Calculated properties

1. Ti [P6_3/mmc], migration of the chromium interstitial: optB86b-vdW on r²SCAN geometries (remark: the same calculation in r2SCAN missed its lab check; a lower path may be missing) maximum saddle-point energy along the path, referenced to the guest atom on a substitutional site 1.17 eV
2. Si(100)-(2×1), with one I on each dimer atom, etch step (*Si)2(*SiI)SiI + Cl2(g) → (*Si)2SiICl + *SiICl (Cl2 breaking the Si-Si dimer bond), 1.18 nm² cell: rev-vdW-DF2//r²SCAN+rVV10 (remark: not checked against measurements; includes the strain of a crowded layer) energy change on adsorption of the intact reactant (negative if bound) -0.27 eV, reaction energy from separated reactants to product 0.11 eV, ΔE_r for the best of the sites examined (separated reactants to product) -0.44 eV
3. gas-phase protolysis Pt(CH3)(cod)F + HF → Pt(cod)F2 + CH4, cod: 1,5-cyclooctadiene: ωB97M-V//ωB97X-D3(BJ) Eckart tunneling coefficient of the highest-lying transition state at 100 °C 2, Eckart tunneling coefficient of the highest-lying transition state at 200 °C 1.5, Eckart tunneling coefficient of the highest-lying transition state at 300 °C 1.3, Eckart tunneling coefficient of the highest-lying transition state at 400 °C 1.2
4. B on C's site near the interface of SiO2 on the polar faces of 4H-SiC, 1.3 Å into the 4H-SiC from interface 1, the Si face, (0001), of 4H-SiC against SiO2: HISS (remark: one site in one model; one charge is only metastable; includes a wider rearrangement of the stack; the same calculation in HSE06 missed its lab check) ε(+1/0) − E_VBM, 4H-SiC -0.67 eV
5. amorphous In-Ga-Zn-O (In:Ga:Zn = 10:1:1), O atom (neighbours In at 2.01 Å (which has 6 O), In at 2.10 Å (6 O), In at 2.11 Å (6 O)), defect-free, quenched sample 7, 1 eV broadening, energy scale calibrated to ZnO's measured peak: r²SCAN with a full core hole (remark: such values missed their lab check; a learned potential made the glass) O K-edge onset energy (σ = 0.25 Mb) 531.08 eV, absorption-weighted mean photon energy ⟨E⟩ at the O K edge from 528 to 548 eV 538.73 eV, energy position of peak 1 of 5 in the O K-edge X-ray absorption near-edge structure 533.0 eV, O K-edge XAS peak position (peak 2 of 5) 536.4 eV, O K-edge absorption peak energy (3rd of 5 peaks) 539.3 eV, oxygen K-edge absorption peak energy (4th of 5 peaks) 542.9 eV
6. a-Ga2O3, O atom (bonded to 3 Ga; 3.73 Å from the defect) at interstitial H (charge -1; as H on metal; nearest metals Ga at 1.6 Å, Ga at 2.0 Å, Ga at 3.1 Å, Ga at 3.6 Å and Ga at 3.6 Å): LAK on r²SCAN geometries (remark: such values missed their lab check; a learned potential made the glass; usually not the lowest form at this charge) ¹⁷O C_Q 5.98 MHz
7. zinc-blende GaP [F-43m], Si on Ga's site next to a vacancy of Ga, charge 0, spin 1, about Cs symmetry, nucleus: P with 4 Ga at 2.36 to 2.38 Å, 3.85 Å from the atom with the most spin, mean of 2 alike: HSE (remark: the isotropic part lacks core polarization) ³¹P principal hyperfine coupling constant (smallest in magnitude) 8.77 MHz, ³¹P A-tensor principal component of second-largest magnitude 9.16 MHz, strongest principal phosphorus-31 hyperfine coupling 35.1 MHz
8. reaction Ru(chd)(CO)3* → Ru(CO)3* + chd* on Al-terminated RuAl(100) precovered with 1.9 CH3CH(CH2)CH3 per nm², 1.61 nm² cell, chd: 1,3-cyclohexadiene: r²SCAN+rVV10//rev-vdW-DF2 (remark: the same calculation in rev-vdW-DF2 missed its lab check on clean surfaces' barriers; a lower path may have been missed; DFT didn't follow the whole path) forward activation barrier from the adsorbed reactant 0.73 eV
9. elementary step cyclo[C(CH2O)CHCHCHCH]* → cyclo[C(CH2)CHCHCHCH]* + O* on the Pt(111) surface: RPBE//rev-vdW-DF2 (remark: not checked against measurements) energy of reaction with all species adsorbed separately -0.28 eV
10. a CuInP2S6-type monolayer of AgGaP2Se6, in a form with no polar shift, on its own relaxed lattice: LDA (remark: not checked against measurements; it has no polar well) relative energy (polar phase taken as zero) 0.0 meV per 10-atom cell
11. V_O + H near the interface of m-HfO2(001) on amorphous SiO2, 5.9 Å into the monoclinic HfO2 from interface 1: TASK (remark: one site in one model; includes a wider rearrangement of the stack; its depth differs with its charge; the same calculation in HSE06 missed its lab check) Fermi level above the monoclinic HfO2 VBM at which charge states +1 and -1 have equal formation energy 4.86 eV
12. amorphous In-Ga-Zn-O (In:Ga:Zn = 1:3:6), O atom (bonded to 1 In, 1 Ga and 2 Zn; 2.70 Å from the defect) at an O vacancy with one H 2.4 Å away (charge -1; as H on metal; the missing O was bonded to 2 In, 1 Ga and 1 Zn; the metals nearest to the vacant site are In at 1.7 Å, Ga at 1.9 Å, Zn at 2.3 Å, In at 2.6 Å and Zn at 3.4 Å): r²SCAN (remark: not checked against measurements; a learned potential made the glass; it may ionize in a larger cell; metals trap two of the electrons, and in HSE06 such forms are almost never as stable as charge +1; without the cell's charged background, about 0.2 eV higher per unit of positive charge; with the core hole its sign may differ) initial-state oxygen 1s core-electron binding energy minus its mean value in the film without defects -0.19 eV, initial-state O 1s core-level binding energy shift relative to the same atom in the defect-free structure 0.18 eV
13. S segregant at the N-terminated Ir(111)/WC-type TaN(0001) coincidence interface, one solute atom per 1.02 nm², matched at 16:13 surface cells, rotated by 13.9°, TaN strained by 2.7% and 2.7%: GGA-PBEsol (remark: the same calculation in r2SCAN missed its lab check; an idealized interface, with no sites tried inside the TaN; the fracture surfaces are metastable) Rice-Wang change in cleavage work per impurity atom (negative when embrittling), impurity left on the Ir side of the cleaved interface -2.32 eV
14. H-covered Ge(111), reaction Si2Cl6(g) + H* → SiCl3* + SiHCl3(g) (exchange with a surface group; the two bonds swap partners) at a surface Ge atom, 1.25 nm² cell: r²SCAN+rVV10 zero-point energy correction to the activation energy from the adsorbed state 0.00 eV, ΔE_ZPE of the TS with respect to the separated reactants 0.00 eV, ΔE_ZPE of adsorption, prior to reaction 0.01 eV, zero-point vibrational energy (ZPVE) correction to the reaction energy between separated reactants and separated products 0.03 eV
15. amorphous gallium-zinc oxide (1:1 Ga:Zn), Ga atom (bonded to 5 O; 3.50 Å from the defect) at an O vacancy (charge 0; the missing O was bonded to 1 Ga and 3 Zn; nearest metals Zn at 1.6 Å, Zn at 1.6 Å, Zn at 1.9 Å, Ga at 2.2 Å and Ga at 3.2 Å): LAK on r²SCAN geometries (remark: such values missed their lab check; a learned potential made the glass) ⁷¹Ga C_Q -8.9 MHz
16. zinc-blende GaAs [F-43m], Mn on Ga's site, charge 0, spin 2, about C3v symmetry, nucleus: Ga with 4 As at 2.43 to 2.46 Å, 4.04 Å from the atom with the most spin, mean of 6 alike: DD-PBE0 on HSE06 geometries local spin population from Voronoi analysis 0.014 electrons